DFT results

* C_i in an Ru(0001)/a-Al<sub>2</sub>O<sub>3</sub>/Ru(0001) stack, distance to the outermost electrode plane 1.1 Å, interface 1, sheet density 10.5×10¹³ cm⁻²: hybrid DFT (HSE06) (remark: one site in one model; its own relaxation would lower it; run without spin; not checked against measurements) formation energy at the electrode's Fermi level (against graphite) 0.25 eV